Simulation summary

BiSb₃Te₆, two-dimensional crystal by DFT (PBE) -> energy of mixing from Sb2Te3 and Bi2Te3 as such sheets 3.246 meV/atom
open-framework silicon (Si24), V_Si[0] (site 2 of 3), simulation box of 60 atoms by DFT (PBEsol) (remark: doubtful) -> net spin moment of the cell 0.348 μB, largest spin moment on one atom 0.043 μB